Simulation summary

Crystal; Space group; Case; Method; Result; experimental value
AuPdSn2; -; (11-20) film, about 8 Å thick, with In for the outermost Sn; PBE; DOS near EF (about ±0.2 eV) 0.538 states/eV per atom; -
titanium vanadium oxide TiVO4; Pc; (010) face, 4.6 Å thick layer; PBE; conduction band minimum below the vacuum level 5.0 eV; -
MgZnO2; P4/mmm; (110) surface, 10.7 Å film; PBE; E_surf 0.7 J/m2; -
B2 RuTi(110) slab; -; 6.5 Å thick layer; PBE+SOC; calculated band gap 0.0 eV; bulk RuTi (B2, Pm-3m): band gap 0 eV (a metal, no gap)
magnesium cadmium sulfide MgCdS2; P3m1; (11-20) face, 12.2 Å thick layer; PBEsol; valence band maximum below the vacuum level 6.3 eV; -
gallium aluminum arsenide GaAl3As4; R3m; -; LDA; ΔEf -0.4 eV per atom; -
iridium platinum nickel silicide Ir2PtNiSi4; Pm; neutral Ir on the Pt site (IrPt), periodic cell with 32 atoms; PBE; DOS near EF (about ±0.4 eV) 0.244 states/eV per atom; -
Ag-Cu-Al compound AgCu4Al5; Cm; -; r2SCAN; DOS near EF (about ±0.2 eV) 0.206 states/eV per atom; -